Calculated properties

gas-phase reaction ZrH(NMe2)3 → Zr(NMe2)3 + H
functional: a collision-limit estimate on ωB97M(2)//PBE0-D3(BJ)
remark: not checked against measurements
maximum possible log10 k∞ at 200 °C, k∞ in s⁻¹: -19.2
maximum possible log10 k∞ at 300 °C, k∞ in s⁻¹: -12.9
maximum possible log10 k∞ at 400 °C, k∞ in s⁻¹: -8.6

rutile GeO2 (P42/mnm), Al on Ge's site next to interstitial H, charge 0, atom: O with 1 H at 0.99 Å, 1 Al at 1.99 Å and 2 Ge at 1.99 to 2.03 Å, 1.0 Å from the defect
functional: HSE06 ΔSCF on r2SCAN geometries
remark: such values missed their lab check
O 1s core-level shift (CLS) referenced to the ideal bulk crystal: 1.75 eV

Ru(0001), with a quarter layer of O in hcp hollows (2×2), C atom (bonded to H and 2 O) of intact adsorbed HCOOH, coverage 0.99 per nm²
functional: RPBE ΔSCF on r2SCAN+rVV10 geometries
remark: not checked against measurements
E_B(C 1s) + φ(adsorbate-free surface) − E_B(C 1s of gaseous HCOOH, site bonded to H and 2 O): -3.14 eV

amorphous InGaZnO4 (cooled at 3 K/ps), O atom (bonded to 1 In, 1 Ga and 1 Zn; 3.15 Å from the defect) at interstitial H (charge -1; as H on metal; nearest metals Zn at 1.7 Å, Ga at 1.8 Å, Ga at 3.0 Å, Zn at 3.3 Å and Ga at 3.3 Å)
functional: LAK on r2SCAN geometries
remark: such values missed their lab check; a learned potential made the glass; usually not the lowest form at this charge; includes a lasting rearrangement of the glass
¹⁷O quadrupole coupling C_Q (eQV_zz/h): 4.80 MHz

gas-phase dissociative ionization e⁻ + SeH(OtBu) → SeH + OtBu⁺ (rearranged) + 2 e⁻
functional: PBE0-D3(BJ)//ωB97X-D3(BJ)
remark: not checked against measurements
thermodynamic threshold energy at 0 K: 8.02 eV

low-cristobalite SiO2(101) carrying 4.9 single silanol (≡Si–OH) sites per nm², etch step (*O)3Si(CH3) + H(g) → (*O)3Si(CH2•) + H2(g) (H• taking H), cell area 1.63 nm²
functional: HSE06-D3(BJ)//r2SCAN+rVV10 with a ωB97M-V cluster correction
remark: not checked against measurements
ΔE_ads prior to reaction (< 0 when bound): -0.02 eV
reaction energy from separated reactants to separated products: 0.05 eV
final-state energy relative to the separated reactants (products still adsorbed): -0.02 eV
desorption energy of the gas-phase product: 0.07 eV

monoclinic HfO2 (P21/c), interstitial O, charge +2, C1 symmetry
functional: HSE06 at r2SCAN's lattice
average distance between the defect O atom and 2 neighboring O atoms: 1.434 Å

gaseous GaMe(SH), name: methyl(sulfanyl)gallium
functional: ωB97M-V//ωB97X-D3(BJ)
remark: not checked against measurements
vertical IE: 7.64 eV
adiabatic IP: 6.58 eV
EA_v: 1.17 eV
electron affinity E(optimized neutral) − E(optimized anion): 1.69 eV
vertical electron detachment energy of the anion: 2.03 eV

diamond cubic silicon, Se–O complex (Se_Si–O_i), net spin moment: 1 μB for charge +1, 0 μB for charge 0
functional: HISS
remark: such values missed their lab check
full width at half maximum of the emission band at 0 K for electron capture at charge +1: 0.05 eV
emission FWHM at 0 K for hole capture in charge state 0: 0.02 eV

free pair of neutral boron and manganese atoms, lowest electronic state found, unrestricted calculation
functional: scalar-relativistic Hartree-Fock
remark: unlike r2SCAN's
number of spin-up minus spin-down electrons with the atoms 1.2 Å apart: 4
number of spin-up minus spin-down electrons with the atoms 1.3 Å apart: 4
number of spin-up minus spin-down electrons with the atoms 1.4 Å apart: 4

[In(H2O)6]³⁺ + H2PO2⁻ ⇌ [In(H2PO2)(H2O)5]²⁺ + H2O in water, ligand, in any protonation state: hypophosphite
functional: DLPNO-CCSD(T)/CBS//B3LYP-D4 plus ωB97M-V/SMD solvation with no outer waters
remark: the same calculation in ωB97M-V/SMD missed its lab check; the method's mean absolute error on like measurements is 9.5 log units
log stability constant (log₁₀ K) at 25 °C: 12.4

gaseous HfMe3⁻, singlet, anion of: trimethylhafnium
functional: ωB97X-D3(BJ)
Hirshfeld atomic charge of Hf: 0.15 e
Hirshfeld charge per methyl ligand: -0.38 e